Simulation summary

compound; symmetry; method; net magnetic moment μ [μB/atom]
Co5AgPd; No. 11; LDA; 1.22